Task: estimate the r2SCAN+rVV10 result for C17H9Cl2NO3Zn in #2.
Answer: electron mass (at 3° from a) 2.3 m_e, electron mass (at 8° from the normal to the ab plane) 11 m_e and electron mass (at 3° from the normal to the ac plane) 39 m_e

Q: What does r2SCAN+rVV10 give for BiK4Na2P in #187?
A: The electron mass (in the ab plane) is 0.13 m_e and the electron mass (along c) is 0.17 m_e.

Q: What does r2SCAN+rVV10 give for C10H4F2O2S in #62?
A: The electron mass (along c) is 1.6 m_e, the electron mass (along a) is 10 m_e and the electron mass (along b) is 13 m_e.

Q: What does r2SCAN give for BaCeMoN4 in P21/m?
A: The electron mass (along b) is 14 m_e and the electron mass (at 17° from a) is 20 m_e.

Q: What does r2SCAN+rVV10 give for C20H24N2O6 in #2?
A: The electron mass (at 26° from [1−10]) is 1.5 m_e, the electron mass (at 14° from [01−1]) is 6.8 m_e and the electron mass (at 14° from [110]) is 12 m_e.

Task: estimate the r2SCAN+U result for NaO6Sc2U in #146.
Answer: electron mass (in the ab plane) 4.8 m_e and electron mass (along c) 21 m_e

Q: What does r2SCAN+rVV10 give for Ac2PaS6Tl2 in #12?
A: The electron mass (along b) is 2.0 m_e, the electron mass (at 9° from a) is 2.2 m_e and the electron mass (at 9° from the normal to the ab plane) is 6.5 m_e.

Task: estimate the r2SCAN+rVV10 result for CH3LaO7S in P43.
Answer: electron mass (along c) 3.8 m_e